Simulation summary

CsICl6 (R-3m), (11-20) surface, 5.0 Å film | HSEsol | theoretical smallest valence-to-conduction band gap at the same k-point: 3.084 eV
Ag₂CuAsO₄ (P1), Cl_O center (site 3 of 4), 1 in 16 | TPSSh (remark: doubtful) | theoretical largest gap near E_F: 0.637 eV
Pd₂Ge (P31m), Pt_Ge center (site 2 of 2), 1 in 9 | r2SCAN | density of electronic states g(E) within roughly 0.4 eV on either side of the Fermi level: 0.355 states/eV per atom
AlCl₃ (R3̄), neutral V_Cl center, 32-atom cell | r2SCAN+rVV10 | M_tot per cell: 1 μ_B | highest spin moment of any atom: 0.115 μ_B